{"formula": "BiSbTe3", "sg": "P21/m", "case": "sheet, 1 layer", "xc": "r²SCAN+D4", "ionisation energy [eV]": 5.3}
{"formula": "(0 1 0) monoclinic InGaNAs surface", "sg": "Cm", "case": "film 9.2 angstroms in thickness", "xc": "HSE12s", "remark": "doubtful: this k-mesh is coarse for a metal", "ionisation energy [eV]": 4.8}
{"formula": "(0 0 1) orthorhombic CsHg₂GaSe₄ surface", "sg": "I222", "case": "film 9.1 angstroms in thickness", "xc": "r2SCAN", "ionisation energy [eV]": 5.8}
{"formula": "(101̄0) rhombohedral ZnRhF₆ surface", "sg": "R3̄", "case": "film 4.3 angstroms in thickness", "xc": "HSE06", "remark": "doubtful: this k-mesh is coarse for a metal", "ionisation energy [eV]": 9.4}